Simulation summary

Q: What does r2SCAN+rVV10 give for atomic O adsorbed on the clean TiN(100) surface (areal density of adsorbates: 0.86 nm⁻²) (remark: a bond of the surface opens)?
A: The shortest interfacial O-Ti bond, adsorbate O to substrate Ti is 1.64 Å.

Task: estimate the r2SCAN+rVV10 result for O₃ on a chlorinated rutile TiO₂(110) slab with 2.6 terminal and 2.6 bridging Cl per square nanometre (0.87 intact molecules per nm²).
Answer: shortest interfacial O-Ti bond, adsorbate O to substrate Ti 2.29 Å and largest O-O bond length change upon adsorption 0.021 Å

Task: estimate the optB88-vdW result for W(CO)₆ on clean C54-TiSi₂(001) (0.64 intact molecules per nm²) (remark: the thin slab distorts; the surface is metastable, as it has a lower form; at best metastable, as a reacted form is lower in r2SCAN+rVV10).
Answer: shortest interfacial O-Ti bond, adsorbate O to substrate Ti 1.90 Å